* Ta2AlC in P63/mmc, Li migration by the vacancy mechanism, on Al's site, paired with a vacancy of Al: RPBE on r2SCAN geometries (remark: the same calculation in r2SCAN missed its lab check; diffusion in real samples may be far faster) activation energy of diffusion with equilibrium vacancies, referenced to bulk Al 3.63 eV
* ZrC in Fm-3m, cubic, vacancy-assisted Zn migration, substitutional on the C site, paired with a C vacancy, chemical potentials limited by the elemental phases or spontaneous vacancy formation, competing compounds neglected: PBEsol on r2SCAN geometries (remark: the same calculation in r2SCAN missed its lab check; diffusion in real samples may be far faster) activation energy for diffusion including vacancy formation in the zirconium-rich limit 3.10 eV, activation energy for diffusion including vacancy formation in the carbon-rich limit 4.06 eV
* RhSi in Pnma, Si migration by the vacancy mechanism, self-diffusion, axes b < a < c, rich limits set by the pure elements or spontaneous vacancies, ignoring other compounds: optB86b-vdW on r2SCAN geometries (remark: the same calculation in r2SCAN missed its lab check; a lower path may be missing; diffusion in real samples may be far faster) activation energy for diffusion including vacancy formation in the rhodium-rich limit 2.65 eV, activation energy for diffusion including vacancy formation in the silicon-rich limit 4.22 eV
* Ta2N in P-31m, trigonal, vacancy-assisted Ca migration, substitutional on the Ta site, paired with a Ta vacancy, chemical potentials limited by the elemental phases or spontaneous vacancy formation, competing compounds neglected: r2SCAN meta-GGA (remark: this method missed its lab check; diffusion in real samples may be far faster) activation energy for diffusion including vacancy formation in the tantalum-rich limit 6.21 eV, activation energy for diffusion including vacancy formation in the nitrogen-rich limit 4.67 eV
* NiSi2 in Fm-3m, cubic, vacancy-assisted Co migration, Co_Si + V_Si start, lowest-energy pair with Co on the Ni site, rich limits from the elemental phases or spontaneous vacancy formation, competing phases ignored: r2SCAN meta-GGA (remark: this method missed its lab check; an upper bound; diffusion in real samples may be far faster) activation energy for diffusion including vacancy formation in the nickel-rich limit 1.47 eV, activation energy for diffusion including vacancy formation in the silicon-rich limit 1.63 eV
* Ta2C in P-3m1, trigonal, vacancy-assisted Bi migration, substitutional on the Ta site, paired with a Ta vacancy, chemical potentials limited by the elemental phases or spontaneous vacancy formation, competing compounds neglected: optB86b-vdW on r2SCAN geometries (remark: the same calculation in r2SCAN missed its lab check; diffusion in real samples may be far faster) activation energy for diffusion including vacancy formation in the tantalum-rich limit 8.21 eV, activation energy for diffusion including vacancy formation in the carbon-rich limit 7.21 eV
* RuTi in Pm-3m, cubic, vacancy-assisted K migration, substitutional on the Ru site, paired with a Ru vacancy, chemical potentials limited by the elemental phases or spontaneous vacancy formation, competing compounds neglected: RPBE on r2SCAN geometries (remark: the same calculation in r2SCAN missed its lab check; diffusion in real samples may be far faster) activation energy for diffusion including vacancy formation in the ruthenium-rich limit 5.82 eV, activation energy for diffusion including vacancy formation in the titanium-rich limit 4.34 eV
* Ti2AlC in P6_3/mmc, hexagonal, vacancy-assisted Sn migration, on the Al sublattice, in a pair with one Al vacancy: PBEsol on r2SCAN geometries (remark: the same calculation in r2SCAN missed its lab check; diffusion in real samples may be far faster) activation energy of diffusion with equilibrium vacancies, referenced to bulk Al 3.75 eV
* Ni3Si in Pm-3m, Ta migration by the vacancy mechanism, on Ni's site, paired with a vacancy of Ni, rich limits set by the pure elements or spontaneous vacancies, ignoring other compounds: optB86b-vdW on r2SCAN geometries (remark: the same calculation in r2SCAN missed its lab check; an upper bound; diffusion in real samples may be far faster) activation energy for diffusion including vacancy formation in the nickel-rich limit 2.21 eV, activation energy for diffusion including vacancy formation in the silicon-rich limit 1.61 eV
* Ti3SiC2 in P63/mmc, Au migration by the vacancy mechanism, on Si's site, paired with a vacancy of Si: optB86b-vdW on r2SCAN geometries (remark: the same calculation in r2SCAN missed its lab check; diffusion in real samples may be far faster) activation energy of diffusion with equilibrium vacancies, referenced to bulk Si 2.91 eV
* Au in Fm-3m, Os migration by the vacancy mechanism, on Au's site, paired with a vacancy of Au: optB86b-vdW on r2SCAN geometries (remark: the same calculation in r2SCAN missed its lab check on differences between solutes; a moment differs between the k-meshes) E_a for diffusion, equilibrium c_v 2.23 eV, activation energy of diffusion at a fixed vacancy concentration 1.62 eV
* VN in P-6m2, hexagonal, vacancy-assisted Ta migration, substitutional on the V site, paired with a V vacancy, chemical potentials limited by the elemental phases or spontaneous vacancy formation, competing compounds neglected: r2SCAN meta-GGA (remark: this method missed its lab check; diffusion in real samples may be far faster) activation energy for diffusion including vacancy formation in the vanadium-rich limit 7.16 eV, activation energy for diffusion including vacancy formation in the nitrogen-rich limit 4.45 eV
* Mo3Al in Pm-3n, Mo migration by the vacancy mechanism, self-diffusion, rich limits set by the pure elements or spontaneous vacancies, ignoring other compounds: PBEsol on r2SCAN geometries (remark: the same calculation in r2SCAN missed its lab check; an upper bound; diffusion in real samples may be far faster) activation energy for diffusion including vacancy formation in the molybdenum-rich limit 6.84 eV, activation energy for diffusion including vacancy formation in the aluminum-rich limit 6.52 eV
* Ru2Al3 in I4/mmm, tetragonal, vacancy-assisted Rh migration, Rh_Al + V_Al start, lowest-energy pair with Rh on the Ru site, rich limits from the elemental phases or spontaneous vacancy formation, competing phases ignored: PBEsol on r2SCAN geometries (remark: the same calculation in r2SCAN missed its lab check; an upper bound; diffusion in real samples may be far faster) activation energy for diffusion including vacancy formation in the ruthenium-rich limit 2.71 eV, activation energy for diffusion including vacancy formation in the aluminum-rich limit 3.83 eV
* RuSi in Pm-3m, cubic, vacancy-assisted Re migration, substitutional on the Si site, paired with a Si vacancy, chemical potentials limited by the elemental phases or spontaneous vacancy formation, competing compounds neglected: r2SCAN meta-GGA (remark: this method missed its lab check; may not be converged with the cell's size; diffusion in real samples may be far faster) activation energy for diffusion including vacancy formation in the ruthenium-rich limit 2.26 eV, activation energy for diffusion including vacancy formation in the silicon-rich limit 2.53 eV
* V2AlC in P6_3/mmc, hexagonal, vacancy-assisted Ag migration, on the Al sublattice, in a pair with one Al vacancy: optB86b-vdW on r2SCAN geometries (remark: the same calculation in r2SCAN missed its lab check; diffusion in real samples may be far faster) activation energy of diffusion with equilibrium vacancies, referenced to bulk Al 3.67 eV